Simulation summary

- O₄SiSn [I4₁md, #109]: SCAN (remark: doubtful: the cell and its end members may not have kept one structure) energy relative to the composition-weighted average of SnO₂ and SiO₂ in their P42/mnm forms 143.6 meV atom⁻¹
- O₈Si₃Sn [Immm, #71]: rigid-ion Morse (force field) (remark: doubtful: the cell and its end members may not have kept one structure) energy relative to the composition-weighted average of SnO₂ and SiO₂ in their P42/mnm forms 88.09 meV atom⁻¹